Simulation summary

Compound	Case	Theory	Remark	Result
gaseous RhF(CO)2	name: dicarbonylfluororhodium	ωB97X-D3(BJ)	-	Rh–F distance 1.902 Å; shortest central atom–ligand distance d(Rh–C) 1.816 Å; max. central atom-ligand distance d(Rh-C) 1.853 Å; ∠C–Rh–C 87 degrees; smallest angle subtended at rhodium by its carbon and fluorine neighbours 104 degrees; widest angle at rhodium between Rh–C and Rh–F bonds 169 degrees
post-reaction complex of the abstraction RhF6 + CH3 → RhF5 + CH3F in the gas phase	triplet state	ωB97X-D3(BJ)	-	r(Rh–F) of the scissile bond 2.12 Å; Rh–F Mayer BO (bond cleaved in the reaction) 0.27; distance between the C and F atoms that become bonded in the reaction 1.44 Å; bond order (Mayer) of the C–F bond formed on going from reactants to products 0.71
gaseous RhF(OH)⁺	triplet, cation of: fluoro(hydroxo)rhodium	ωB97X-D3(BJ)	-	Rh–F distance 1.774 Å; Rh–O distance 1.773 Å; F–Rh–O interatomic angle 180 degrees
gaseous RhFCl2⁻	quartet, anion of: dichlorofluororhodium	ωB97X-D3(BJ)	a ground state's spin is unsure	Rh–F distance 1.990 Å; distance from the rhodium centre to a ligand chlorine atom 2.352 Å; ∠Cl–Rh–Cl 121 degrees; smallest angle subtended at rhodium by its chlorine and fluorine neighbours 119 degrees; widest angle at rhodium between Rh–Cl and Rh–F bonds 120 degrees
transition structure for formation of RhClF5 and AlCl2F via gas-phase ligand exchange of RhF6 with AlCl3	quartet path, step 1 of 2	ωB97X-D3(BJ)	-	r(Rh–F) of the scissile bond 2.22 Å; Rh–F Mayer BO (bond cleaved in the reaction) 0.26; r(Al–Cl) of the scissile bond 3.82 Å; Al–Cl Mayer BO (bond cleaved in the reaction) 0.05; distance between the Rh and Cl atoms that become bonded in the reaction 4.05 Å; bond order (Mayer) of the Rh–Cl bond formed on going from reactants to products 0.00
the gas-phase protolysis RhF6 + HI → RhF5I + HF	-	ωB97X-D3(BJ)	-	r(Rh–F) of the reacting bond in the first reactant 1.81 Å; Mayer bond index for the Rh-F bond that reacts in the first reactant 0.90; Hirshfeld charge q_Rh in reactant 1 1.05 e; H–I bond length (reacting bond, second reactant) 1.61 Å; second-reactant Mayer bond order for the H–I bond that undergoes reaction 0.99
gaseous RhFCl2⁺	quartet, cation of: dichlorofluororhodium	ωB97X-D3(BJ)	a ground state's spin is unsure	Rh–F distance 1.801 Å; shortest central atom–ligand distance d(Rh–Cl) 2.097 Å; max. central atom-ligand distance d(Rh-Cl) 2.112 Å; ∠Cl–Rh–Cl 101 degrees; smallest angle subtended at rhodium by its chlorine and fluorine neighbours 104 degrees; widest angle at rhodium between Rh–Cl and Rh–F bonds 155 degrees
intermediate formed when RhF6 undergoes gas-phase ligand exchange with AlCl3 to yield RhClF5 and AlCl2F	quartet, whose only reacting bonds are the old Rh-F and the new Al-F	ωB97X-D3(BJ)	-	r(Rh–F) of the scissile bond 2.18 Å; Rh–F Mayer BO (bond cleaved in the reaction) 0.27; r(Al–Cl) of the scissile bond 4.30 Å; Al–Cl Mayer BO (bond cleaved in the reaction) 0.00; distance between the Rh and Cl atoms that become bonded in the reaction 3.77 Å; bond order (Mayer) of the Rh–Cl bond formed on going from reactants to products 0.02